First-principles data

| formula | symmetry | system | observed | theory | remark | result |
|---|---|---|---|---|---|---|
| ScAu$_{8}$Ga$_{2}$ | C2/m | - | - | PET-OMat-S (machine-learned potential) | - | shear modulus (Hill average) 15.09 GPa; Young's modulus (Hill average) 43.08 GPa; Poisson's ratio (Hill average) 0.428; longitudinal speed of sound in a polycrystal 2.847 km/s; transverse speed of sound in a polycrystal 1.011 km/s; elastic Debye temperature 130.5 K |
| In2Se5 | P1 | S substituting for Se (site 4 of 5), 1 in 20 | - | r²SCAN+D3(BJ) | - | lattice constant a 4.100 Å; lattice constant b 8.021 Å; lattice constant c 12.20 Å; mean distance from the doped site to its 2 nearest neighbours 2.330 Å; change in volume per atom -0.636 % |
| CrCo5 | Cm | (010) surface, 3.7 Å film | - | PBEsol | doubtful | surface energy 3.1 J/m2 |
| CdHg$_{2}$SeTe$_{2}$ | I-4m2 | vanadium at the cadmium position, sublattice concentration 1/5 | - | HSE06 | doubtful | substitution energy 0.2 eV |
| VGeO$_{4}$ | I4$_{1}$md | - | - | PET-OMat-S (machine-learned potential) | - | elastic Debye temperature 734.6 K |
| SbS$_{2}$ | C2/m | freestanding sheet, 1-layer slab | - | r²SCAN+D3(BJ) | - | ionization energy 5.6 eV |
| melilite-type Ba$_{2}$MgSi$_{2}$O$_{7}$ | - | - | Ba2MgSi2O7 (phase not stated): band gap 7.44 eV (approximate, host of Eu-doped phosphor, photoluminescence excitation) | r²SCAN0 | - | calculated widest gap near the Fermi level 7.301 eV; calculated gap between filled and empty levels 7.301 eV |
| SrPO$_{3}$F | P2$_{1}$/c | - | - | r2SCAN | - | calculated band gap 6.3 eV |